Simulation summary

formula  space group  system  theory  remark  result
WC-type NbN  -  -1% uniaxial strain along [11-20]  PET-OMat-S (machine-learned potential)  without LO-TO splitting  top zone-centre optical mode 536 cm-1
orthorhombic MoWRh<sub>4</sub>Cu<sub>2</sub>  Cmmm, No. 65  -  optB88-vdW  -  average DOS within approximately ±0.4 eV of the Fermi level 0.594 states/eV per atom; formation energy referenced to the I4/mmm phases of WRh<sub>2</sub>Cu and MoRh<sub>2</sub>Cu -0.817 meV atom⁻¹
wurtzite AlSb  P6<sub>3</sub>mc, No. 186  -0.75% biaxial strain in the (0001) plane  DFT (LDA)  -  strain energy 1.322 meV atom⁻¹; average in-plane stress (σ<sub>xx</sub> + σ<sub>yy</sub>)/2 (tensile > 0) -0.970 GPa
monoclinic In<sub>2</sub>GaAlSbP<sub>3</sub>  Pm, No. 6  -  DFT-r2SCAN  -  electron effective mass 0.18 m₀
tetragonal AgGa<sub>3</sub>As<sub>2</sub>Se<sub>2</sub>  P-4m2, No. 115  -  DFT (LDA)  -  lowest ω<sub>opt</sub>(Γ) (< 0 if imaginary) 34.36 cm-1
hexagonal TaP  P-62m, No. 189  -  DFT-r2SCAN  -  average DOS within approximately ±0.2 eV of the Fermi level 0.380 states/eV per atom
tetragonal Rb<sub>5</sub>AgO<sub>2</sub>Te  P4/mmm, No. 123  -  DFT-r2SCAN  -  average volume per atom 34.1 Å^3/atom
ZrAgGa2  P4/mmm  -  OFR2  -  average DOS within approximately ±0.2 eV of the Fermi level 0.347 states/eV per atom; mean magnitude of the group velocity on the Fermi surface 6.418 10⁵ m/s
cubic SbRh<sub>3</sub>  Pm-3m, No. 221  -  DFT-r2SCAN  -  ρ(300 K) 17.3 μΩ-cm
tetragonal La<sub>3</sub>O<sub>4</sub>I  P4/mmm, No. 123  -  DFT-PBEsol  -  lowest ω<sub>opt</sub>(Γ) (< 0 if imaginary) 41.66 cm-1; average high-frequency dielectric constant 4.848; orientationally averaged refractive index in the long-wavelength limit 2.202; birefringence (n<sub>e</sub> − n<sub>o</sub>) -0.162
Ca3PbGa4O10  P1  -  DFT-r2SCAN  -  harmonic mean of the directional hole effective masses 1.385 m₀; G<sub>VRH</sub> 60.96 GPa; E<sub>Hill</sub> 159.6 GPa; frequency of the highest optical mode at Γ in the computed cell 729.1 cm-1; Voigt-Reuss-Hill Poisson ratio ν<sub>VRH</sub> 0.309; longitudinal sound velocity v<sub>l</sub> (polycrystalline) 6.236 km s⁻¹
TaCoGe  P4/nmm  -  DFT (LDA)  -  average DOS within approximately ±0.2 eV of the Fermi level 0.441 states/eV per atom
tetragonal LiAgGa<sub>2</sub>S<sub>4</sub>  I-42m, No. 121  -  AM05  -  average volume per atom 20.4 Å^3/atom
GaAl3P3Sb  Cm  -  DFT-HSE06  -  average volume per atom 22.5 Å^3/atom
orthorhombic CaTlAlS<sub>4</sub>  Cmcm, No. 63  -  PET-MAD-S 1.6 (machine-learned potential)  -  E<sub>form</sub> -1.23 eV/atom
SrLiSb  P-6m2  on the lattice of SrLiBi  evGW0@r2SCAN  -  theoretical bandgap 1.22 eV